Calculated properties

[MACE-MPA-0 (machine-learned potential)] NiMnTaTi in F4̄3m, cell parameters taken from TiTaMnIr: lowest zone-center optical phonon frequency (negative if imaginary) = 118.2 cm-1
[optB88-vdW] Hg₅CdSe₂Te₄ in C2 (remark: doubtful: it includes the strain energy of another functional's geometry): mixing enthalpy with respect to I4̄m2 Hg₃SeTe₂ and I4̄m2 Cd₃SeTe₂ = -1.472 meV/atom
[rVV10] TiSn2S6 in P-31m: lowest zone-center optical phonon frequency (negative if imaginary) = -90.65 cm-1
[revTPSS] Be in P6₃/mmc: ρ × λ parallel to the c axis = 23.40 10⁻¹⁶ Ω m²